First-principles data

Cd2ZnS2Se (Imm2, No. 44), (010) slab, slab thickness = 18.2 Å by PET-OMAD-S (machine-learned potential) => γ_surf 0.43 J m⁻²
intermetallic Ag3Au, film, in (111) orientation,, slab thickness of about 7 Å by DFT-PBEsol => computed bandgap energy 0.00 eV
scandium aluminum nitride Sc2AlN3 (Immm, No. 71) by DFT-PBE => lattice parameter a 3.085 angstrom, length of lattice vector b 4.466 angstrom, lattice parameter c 9.236 angstrom
Ce2SnSiO8 (I-4m2) by DFT-PBE => static εr 43.4
ordered CdS0.5Se0.5 (R-3m, No. 166), neutral selenium vacancy (VSe), supercell of 28 atoms by PBE+D3 => mean density of states in a window of roughly ±0.4 eV centred on EF 0.123 states/eV per atom
niobium sulfide NbS2 (R-3m, No. 166), atomically thin sheet, 1-layer-thick film by PBE+D3(BJ) => mean density of states in a window of roughly ±0.2 eV centred on EF 0.597 states/eV per atom
Cu2NCl (C2, No. 5) by DFT-PBEsol => V/N 16.0 Å³ per atom
HfPtSe3Te (P3m1, No. 156), yttrium substitutional on hafnium (YHf), 1 in every 4 substituted by PBE+D3(BJ) => substitution energy E_sub -1.04 eV
anti-CdI2-type Ag2O, (11-20) slab, slab thickness = 12.8 Å by DFT-PBE => E_vac − EF 5.01 eV
intermetallic AgAu3 (P-3m1, No. 164) by DFT (LDA) => density 17.66 g/cm³, ⟨dNN⟩ 2.840 angstrom, lattice parameter a 2.840 angstrom, lattice parameter c 9.405 angstrom, mean nearest-neighbour (NN) distance of gold for a coordination number of 12 2.858 angstrom, mean nearest-neighbour (NN) distance of silver for a coordination number of 12 2.840 angstrom
tin zinc selenide SnZnSe2 (R3m, No. 160), atomically thin sheet, 4-layer-thick film by PBE+D3(BJ) (remark: doubtful) => E_vac − EF 4.01 eV
zinc oxide ZnO (P42/mnm, No. 136), (100) slab, slab thickness = 8.3 Å by DFT-PBEsol => conduction band minimum below the vacuum level 4.57 eV [lab value: ZnO (P63mc): electron affinity = 4.35 eV (approximate)]
MoO2Br2 (Cc, No. 9), atomically thin sheet, 1-layer-thick film by rev-vdW-DF2 => hole effective mass (harmonic mean over directions) 1.140 m_0
intermetallic Al2Cu (P-3m1, No. 164), zinc substitutional on aluminum (ZnAl), x_Zn = 12.5% by DFT-PBEsol => mean density of states in a window of roughly ±0.4 eV centred on EF 0.287 states/eV per atom
intermetallic Fe3CoPdNi (Amm2, No. 38), (010) slab, slab thickness = 5.5 Å by DFT-r2SCAN (remark: doubtful) => mean density of states in a window of roughly ±0.2 eV centred on EF 0.759 states/eV per atom, spin polarisation near the Fermi level -68.19 %
ordered Ta0.8Nb0.2C (C2/m, No. 12) by DFT-r2SCAN => lattice parameter c 13.04 angstrom, density 13.04 g/cm³, ⟨dNN⟩ 2.229 angstrom, mean nearest-neighbour (NN) distance of niobium for a coordination number of 6 2.248 angstrom